Formula & Case & Method & Remark & Result \\
\hline
(101)-oriented alpha-cristobalite SiO$_{2}$ with a silanol number of 4.9 OH/nm2 (all single silanols) & reaction O-AlH2(NEtMe2)* + H2O → O-AlH(OH)(NEtMe2)* + H2 (co-reactant's ligand exchange; following O-H* + AlH3(NEtMe2) → O-AlH2(NEtMe2)* + H2; the grafted Al is bonded to one O of the surface), periodic cell with a 1.63 nm² cross section & r²SCAN+rVV10 & - & vacuum-aligned highest occupied eigenvalue of the initial slab -6.58 eV; slab LUMO energy relative to vacuum before the reaction step -0.93 eV; change in outward electric dipole moment per cell on forming the activated complex from the unreacted surface 0.03 e Å \\
($\bar{1}$11)-oriented monoclinic HfO$_{2}$ after surface hydroxylation (2.3 × 10¹⁴ terminal and 2.3 × 10¹⁴ bridging OH groups/cm²) & O atom (in C5CrO5; bonded to C; O-C 1.15 Å) of the adsorbed product of the step Cr(CO)6 → Cr(CO)5* + CO, coverage = 0.76/nm2 & HSE06 ΔSCF on r²SCAN+rVV10 geometries & not checked against measurements; the product may have lower forms; less sure, as electrons probably drifted into a level that the hole pulls down & O 1s binding energy minus that of O bonded to C in gaseous Cr(CO)$_{6}$ -1.76 eV \\